Computed values

formula	case	functional	remark	result
gas-phase reaction Zr(NHtBu)(OMe)3 → Zr(NH2)(OMe)3 + Me2C=CH2	-	PBE0-D3(BJ)	not checked against measurements	activation enthalpy at 298 K (one step) 279.8 kJ/mol; activation entropy at 298 K and 1 bar (one step) 4 J/(mol K)
gas-phase reaction GaMe2(iBu) → GaHMe2 + Me2C=CH2	-	ωB97M-V//PBE0-D3(BJ)	this method missed its lab check	activation enthalpy at 298 K (one step) 126.4 kJ/mol; Gibbs energy of activation at 298 K and 1 bar (one step) 135 kJ/mol; Gibbs energy of activation at 500 K and 1 bar (one step) 139 kJ/mol; Gibbs energy of activation at 700 K and 1 bar (one step) 142 kJ/mol
metathesis reaction Al(CH3)2Cl + SiCl4 → Al(CH3)Cl2 + SiCl3CH3 in the gas phase	-	PW6B95-D3(BJ)//ωB97X-D3(BJ)	not checked against measurements	activation enthalpy at 298 K (from separated reactants, singlet path) 77.7 kJ/mol
the gas-phase reaction BiH2(NHtBu) → BiH + tBuNH2	-	PBE0-D3(BJ)	not checked against measurements; the products need a change of spin	activation enthalpy at 298 K (one step) 134.3 kJ/mol; activation entropy at 298 K and 1 bar (one step) 0 J/(mol K)
gas-phase reaction Mo(O)HBr2 → MoOBr + HBr	-	r2SCAN-D4//PBE0-D3(BJ)	not checked against measurements; the saddle lies below the separated products; the products need a change of spin	activation enthalpy at 298 K (one step) 243.1 kJ/mol
the gas-phase reaction Si(OH)(OtBu)3 + NH3 → Si(NH2)(OH)(OtBu)2 + tBuOH	-	ωB97M(2)//PBE0-D3(BJ)	not checked against measurements; the barrier from the reactants' complex may be much higher	activation enthalpy at 298 K (one step, from separated reactants) 130.4 kJ/mol
gas-phase reaction InEt3 → InHEt2 + C2H4	-	PBE0-D3(BJ)	not checked against measurements	activation enthalpy at 298 K (one step) 137.7 kJ/mol; activation entropy at 298 K and 1 bar (one step) -26 J/(mol K)
gas-phase reaction Al(CH3CH(CH2)CH3)2I → Al(CH3CH(CH2)CH3)(CH3)I + CH3CHCH2	-	ωB97M-V//PBE0-D3(BJ)	this method missed its lab check on main-group barriers	activation enthalpy at 298 K (one step) 147.7 kJ/mol
gas-phase proton-transfer reaction SiBr4 + CH3OH → SiBr3OCH3 + HBr	-	ωB97M-V//ωB97X-D3(BJ)	this method missed its lab check on activation energies	activation enthalpy at 298 K (from separated reactants, singlet path) 56.4 kJ/mol
gas-phase reaction HMe-amd → CH3NCCH2 + CH3NH2	HMe-amd: N,N'-dimethylacetamidine	rev-vdW-DF2//PBE0-D3(BJ)	the same calculation in ωB97M-V missed its lab check on main-group barriers	activation enthalpy at 298 K (one step) 284.3 kJ/mol
the gas-phase reaction CoI2 + SiH4 → CoHI + SiH3I	-	r2SCAN-D4//PBE0-D3(BJ)	not checked against measurements; the saddle lies below the separated products; spin-orbit coupling is treated only roughly; oxidative addition wasn't searched	activation enthalpy at 298 K (one step, from separated reactants) 68.8 kJ/mol
gas-phase reaction MoO2Br2 + Si(CH3)(OSiH3)3 → MoO2(CH3)Br + SiBr(OSiH3)3	second reactant: a molecular model of a methyl; surface modeled: a low-k organosilicate	PW6B95-D3(BJ)//ωB97X-D3(BJ) (ωB97X-V for some structures)	not checked against measurements; another of the model's groups binds in the highest saddle, which may lie too low	activation enthalpy at 298 K (from separated reactants, singlet path) 157.5 kJ/mol
gas-phase reaction Sc(MeCp)3 → Sc(cyclo[C(CH2)CHCHCHCH])(MeCp) + MeCpH	MeCpH: 1-methylcyclopentadiene	ωB97M-V//PBE0-D3(BJ)	this method missed its lab check on main-group barriers; the saddle lies below the separated products; a bond opens before this saddle, over an unknown barrier	activation enthalpy at 298 K (one step) 187.7 kJ/mol
gas-phase reaction Si(CH3)3(NHSi(CH3)3) + Si(OH)(CH3)(OSiH3)2 → Si(CH3)(OSiH3)2(OSi(CH3)3) + Si(CH3)3(NH2)	second reactant: a molecular model of a silanol beside a methyl; surface modeled: a low-k organosilicate	PBE0-D3(BJ)//ωB97X-D3(BJ)	not checked against measurements	activation enthalpy at 298 K (from separated reactants, singlet path) 54.8 kJ/mol
gas-phase reaction Ni(MeCp)2 + H2 → Ni(MeCp)H + MeCpH	-	ωB97M-V//PBE0-D3(BJ)	not checked against measurements; oxidative addition wasn't searched	activation enthalpy at 298 K (one step, from separated reactants) 155.4 kJ/mol; Gibbs energy of activation at 298 K and 1 bar (one step, from separated reactants) 189 kJ/mol; Gibbs energy of activation at 500 K and 1 bar (one step, from separated reactants) 214 kJ/mol; Gibbs energy of activation at 700 K and 1 bar (one step, from separated reactants) 239 kJ/mol
the gas-phase reaction Co(iPr-amd)2 → CoH(iPr-amd) + CH3CH(CH3)NC(CH3)NC(CH3)CH3	iPr-amd: N,N'-diisopropylacetamidinate	PBE0-D3(BJ)	the same calculation in ωB97M-V missed its lab check on main-group barriers; the saddle lies below the separated products	activation enthalpy at 298 K (one step) 154.9 kJ/mol; activation entropy at 298 K and 1 bar (one step) -22 J/(mol K)